With LDA on r²SCAN+rVV10 geometries, we obtain for an isolated GeO₂(110) slab of 4 cation planes built from the α-PbO₂-like Pbcn phase (Miller indices referred to a 4.3 × 5.3 × 4.8 Å cell, 3 H₂O adsorbed per 33 Å² surface cell on each side) (remark: not checked against measurements) an E − E(bulk P42/mnm rutile + free H₂O) at 0 K of -193.7 meV per cation and an E_rel of the parent bulk (ref. bulk rutile, P42/mnm) of 91.3 meV per cation.
With LDA on r²SCAN+rVV10 geometries, we obtain for an isolated TiO₂(110) slab of 4 cation planes built from the α-PbO₂-like Pbcn phase (Miller indices referred to a 4.5 × 5.5 × 4.9 Å cell, 3 H₂O adsorbed per 35 Å² surface cell on each side) (remark: not checked against measurements; these methods wrongly put other TiO2 phases below rutile) an E − E(bulk P42/mnm rutile + free H₂O) at 0 K of -229.9 meV per cation and an E_rel of the parent bulk (ref. bulk rutile, P42/mnm) of -28.2 meV per cation.